amorphous In-Ga-Zn oxide (In:Ga:Zn = 1:2:1), Ga atom (with a share of the trapped electrons; neighbours O at 1.96, 1.98 and 2.01 Å; H at 1.76 Å; nearest metal Ga at 2.43 Å; 1.36 Å from the defect) at an O vacancy holding one H (charge -1; as H on metal; the missing O was bonded to 2 Ga and 1 Zn; nearest metals Ga at 1.4 Å, Ga at 2.1 Å, Zn at 2.6 Å, Ga at 2.9 Å and Ga at 3.1 Å) by HSE06 ΔSCF on r2SCAN geometries (remark: not checked against measurements; a learned potential made the glass; it may ionize in a larger cell; metals trap two of the electrons, and in HSE06 such forms are almost never as stable as charge +1; without the cell's charged background, about 0.2 eV higher per unit of positive charge) → Ga 2p core-level shift (CLS) from the mean Ga binding energy in the pristine film -0.57 eV
amorphous 3:1:1 indium-gallium-zinc oxide, O atom (neighbours Ga at 1.88 Å (which has 4 O), Ga at 2.09 Å (5 O), In at 2.15 Å (5 O)), quenched sample no. 6, free of defects, convolved with a 1 eV broadening function, energies calibrated on the observed peak of ZnO by LAK with a full core hole on r2SCAN geometries (remark: not checked against measurements; a learned potential made the glass) → absolute height of the 1st of 3 peaks in the oxygen K-edge absorption spectrum 1.16 Mb, σ_peak (O K-edge, 2nd of 3 peaks) 0.80 Mb, O K-edge absorption cross section at the 3rd of 3 peaks 0.42 Mb
TiSi2 in Fddd, randomly placed Ni atoms on Ti sites, 11.9 per 100 lattice sites, or 36% of the Ti sites by PBEsol → shortest Ni–Ni distance 2.80 Å, minimum Ni–Ti nearest-neighbor distance 2.81 Å, minimum Ni–Si nearest-neighbor distance 2.26 Å, shortest Ti–Ti distance 3.02 Å, minimum Ti–Si nearest-neighbor distance 2.46 Å, shortest Si–Si distance 2.35 Å
interstitial O at the Σ11 (113)[1-10] symmetric tilt grain boundary in fluorite CoSi2, one solute atom per 0.94 nm² by PBEsol (remark: not checked against measurements; it's nearly two separate defects in one place; on the faces it's nearly two separate defects; the fracture surfaces are metastable) → Rice-Wang change in work of separation per solute atom, solute left in its as-cleaved position (negative if embrittling) -1.24 eV
H/Ge(111) at a coverage of one H on every top-layer Ge atom, etch step (*Ge)2GeF2 + H2O(g) → (*Ge)GeF2(OH) + *GeH (H2O breaking the Ge-Ge back bond; once the site has reacted with 1 HF), cell area 1.25 nm² by RPBE//r2SCAN+rVV10 (remark: not checked against measurements) → reactant adsorption energy (negative if bound) -0.01 eV, product energy relative to the separated reactants 0.61 eV
wurtzite AlN in P63mc, Zn on Al's site next to Zn on Al's site, charge 0, spin 1, about Cs symmetry, nucleus: N with 3 Al at 1.85 to 1.89 Å and 1 Zn at 1.97 Å, 3.24 Å from the atom with the most spin, mean of 2 alike by HSE06 (remark: sensitive to the k-mesh) → integrated p spin density inside the atomic PAW sphere 0.043 electrons
zinc blende Zn0.67Mg0.33O with Se on 4.17% of the anion sites, stress-free, one quasi-random Zn32Mg16O46Se2 cell by PBEsol (remark: not checked against measurements) → a-axis length 4.595 Å
beta-silicon nitride, Ge_Si–Ge_Si pair, charge -1, spin 1/2, about C1 symmetry, nucleus: Si with 4 N at 1.65 to 1.74 Å, 3.02 Å from the atom with the most spin by r2SCAN on HSE06 geometries (remark: this charge is never the stable one; the isotropic part lacks core polarization) → ²⁹Si isotropic hyperfine coupling constant -42.5 MHz, ²⁹Si anisotropic HFCC A_aniso (A∥ = A_iso + 2A_aniso) -4.50 MHz
InGaZnO4 with an amorphous structure, O atom (neighbours Ga at 1.86 Å (which has 4 O), Zn at 2.05 Å (5 O), Zn at 2.06 Å (4 O), In at 2.20 Å (5 O); 2.38 Å from the defect) at an O vacancy with one H 2.7 Å away (charge -1; as H on metal; the missing O was bonded to 1 In and 2 Zn; the metals nearest to the vacant site are Zn at 1.2 Å, Zn at 1.8 Å, In at 2.3 Å, Ga at 2.9 Å and Ga at 2.9 Å) by r²SCAN (remark: such values missed their lab check; a learned potential made the glass; metals trap two of the electrons, and in HSE06 such forms are almost never as stable as charge +1; the sign means little, as η is near 1) → oxygen-17 quadrupolar coupling C_Q 1.22 MHz, asymmetry ηQ of the quadrupole coupling tensor 0.85
the gas-phase ion-pair formation e⁻ + SbMe2(NEt2) → SbMe(NEt2)⁺ + CH3⁻ + e⁻ by ωB97M-V//ωB97X-D3(BJ) (remark: not checked against measurements) → Eth (thermochemical, 0 K) 8.67 eV
polar Pca2_1 Hf0.5Zr0.5O2(001) slab between the Ti faces of two TiN(111) electrodes shorted together, 8 cation planes thick, ordered alloy, rock-salt TiN strained to fit the film, abrupt single-domain model, polarization counted from cubic fluorite, polarized from bottom to top, with one added O atom between cation planes 3 and 4 from the bottom, one per 79 Å², neutral cell, planes counted from the interface that the polarization points away from by r2SCAN+rVV10 (remark: not checked against measurements; the film became distorted at an interface) → avg. cation Bader charge, cation plane no. 7 2.55 e, avg. cation Bader charge, cation plane no. 8 2.01 e
Ta4N3 in I4/mmm, F trapped at a vacancy of N, the lowest of the inequivalent N sites by RPBE on rescaled r2SCAN geometries (remark: not checked against measurements; includes the vacancy's move to another kind of site) → log10 of the vacancy-to-host-atom ratio at which half of the fluorine is trapped at 100 °C -12.1, log10 of the vacancy-to-host-atom ratio at which half of the fluorine is trapped at 400 °C -6.7, log10 of the vacancy-to-host-atom ratio at which half of the fluorine is trapped at 800 °C -4.2